Calculated properties

Task: estimate the GGA-PBEsol result for Ag1 Au2 (Immm, orthorhombic).
Answer: unit-cell edge length a 2.872 Å, lattice parameter b 4.088 Å, length of lattice vector c 8.606 Å, density ρ 16.49 g/cm3, mean nearest-neighbor separation 2.864 Å and shortest interatomic distance 2.861 Å

Task: estimate the GGA-PBEsol result for Mo3 N4 W1 (Fmm2, orthorhombic).
Answer: unit-cell edge length a 5.668 Å, lattice parameter b 5.688 Å and length of lattice vector c 9.858 Å

Q: What does GGA-PBE give for In2 S1 Te2 (Cm, monoclinic)?
A: The unit-cell edge length a is 14.33 Å, the lattice parameter b is 4.262 Å and the length of lattice vector c is 6.187 Å.

Q: What does r²SCAN give for NbO (niobium monoxide) (Pm$\bar{3}$m, cubic)?
A: The unit-cell edge length a is 4.218 Å.
When it is measured, a = 4.211 Å (cubic).

Task: estimate the GGA-PBE result for Mo incorporated on the Mn sublattice in CsCl-type VMn (12.5% Mo substitution).
Answer: unit-cell edge length a 2.903 Å, average bond length at the dopant site (8 nearest neighbors) 2.541 Å and relative change in mean atomic volume 3.277 %

Q: What does GGA-PBEsol give for Mg incorporated on the In sublattice in Al2 In1 P3 (P3m1, trigonal) (substitution level 1/4)?
A: The unit-cell edge length a is 3.930 Å, the length of lattice vector c is 9.811 Å, the average bond length at the dopant site (4 nearest neighbors) is 2.481 Å and the relative change in mean atomic volume is -0.731 %.

Q: What does GGA-PBEsol give for B1 Rh3 Sc1 (R$\bar{3}$m, rhombohedral)?
A: The unit-cell edge length a is 5.758 Å and the length of lattice vector c is 7.054 Å.

Q: What does GGA-PBEsol give for Si1 Sn1 (C2/m, monoclinic)?
A: The unit-cell edge length a is 7.336 Å, the lattice parameter b is 4.244 Å, the length of lattice vector c is 14.04 Å, the density ρ is 4.531 g/cm3, the mean nearest-neighbor separation is 2.532 Å and the average distance from Sn to its 4 nearest neighbors is 2.625 Å.